DFT results

grain boundary diffusion of Ga along the Σ7 (321)[-111] symmetric tilt boundary in fcc Al; RPBE (remark: the same calculation in r2SCAN missed its lab check; may depend on the cell's width); migration barrier of the Ga interstitial or interstitialcy (along [-111]): 0.69 eV; migration barrier of the Ga interstitial or interstitialcy (along [1-45]): 0.69 eV